Computed values

r2SCAN0 gives cubic CaHF (calcium fluoride hydride) (F4̄3m) (remark: doubtful: it includes the strain energy of another functional's geometry) an energy of mixing from CaF2 and CaH2 in the Fm-3m structure of 12.45 meV/atom.